First-principles data

rhombohedral SrCaNI in R3m, rhombohedral was studied in GGA-PBEsol, where its transverse speed of sound in a polycrystal equals 2.577 km/s and its elastic Debye temperature equals 294.9 K.
Within r²SCAN, LiAgPb2S3 in Cm is found to have a transverse speed of sound in a polycrystal of 1.533 km/s and an elastic Debye temperature of 176.4 K.